Calculations on L12 NbRu3 in No. 221 (-1.2% [110] uniaxial strain) with PBEsol yield a D(E) averaged from about 0.2 eV below to about 0.2 eV above E_F of 1.103 states/eV per atom, a ⟨v_F⟩ of 4.824 10⁵ m/s and a uniaxial stress (+ tensile, − compressive) of -4.448 GPa. With LDA, we obtain for SnCd3SeTe3 in Amm2 (+3% shear strain between [100] and [010]) a D(E) averaged from about 0.2 eV below to about 0.2 eV above E_F of 0.148 states/eV per atom. With PBEsol, we obtain for NbPt2Co in No. 123 a D(E) averaged from about 0.2 eV below to about 0.2 eV above E_F of 0.429 states/eV per atom, a ⟨v_F⟩ of 2.788 10⁵ m/s, an isotropic shear modulus μ (Hill approximation) of 137.4 GPa, a Young's modulus (Voigt–Reuss–Hill average) of 353.5 GPa, a c11 of 413.6 GPa and a c12 of 217.3 GPa. Calculations on Mo2Al3 in No. 139 (-2.4% equibiaxial strain in (001)) with LDA yield a D(E) averaged from about 0.2 eV below to about 0.2 eV above E_F of 0.600 states/eV per atom. Calculations on Nb2V2Si3 in No. 12 with optB88-vdW yield a D(E) averaged from about 0.2 eV below to about 0.2 eV above E_F of 0.674 states/eV per atom. With TASK, we obtain for W4Mo3 in No. 139 (-1% [110] uniaxial strain) (remark: doubtful) a D(E) averaged from about 0.2 eV below to about 0.2 eV above E_F of 0.417 states/eV per atom. With AM05, we obtain for Ca6Al2O in Fm-3m (on the lattice of Ca6In2O) a D(E) averaged from about 0.2 eV below to about 0.2 eV above E_F of 1.070 states/eV per atom. Calculations on HfZrS3Te in No. 156 with HSE06 yield a D(E) averaged from about 0.2 eV below to about 0.2 eV above E_F of 0.131 states/eV per atom. Calculations on Co4PtNi in P-6m2 with HSE06 yield a D(E) averaged from about 0.2 eV below to about 0.2 eV above E_F of 0.325 states/eV per atom, a spin polarization near E_F of -21.25 % and a largest atomic spin magnetic moment of 2.313 Bohr magnetons. With optB88-vdW, we obtain for Mo7RhNi2 in No. 156 a D(E) averaged from about 0.2 eV below to about 0.2 eV above E_F of 1.024 states/eV per atom. With HISS, we obtain for BaAg2Si in No. 160 (keeping the BaCu2Si lattice) a D(E) averaged from about 0.2 eV below to about 0.2 eV above E_F of 0.475 states/eV per atom and a ⟨v_F⟩ of 5.455 10⁵ m/s. With r²SCAN, we obtain for RuCo2Ir2ZnGa2 in No. 99 a D(E) averaged from about 0.2 eV below to about 0.2 eV above E_F of 0.368 states/eV per atom, a spin polarization near E_F of 21.46 % and a largest atomic spin magnetic moment of 1.660 Bohr magnetons.